Simulation summary

crystal & space group & theory & average Bader volume of Cr [Å^3] & average Bader volume of Pd [Å^3] & average Bader volume of In [Å^3] \\
\hline
CrPd12In3 & P4/mmm & DFT-r2SCAN & 10.8 & 16.3 & 14.5 \\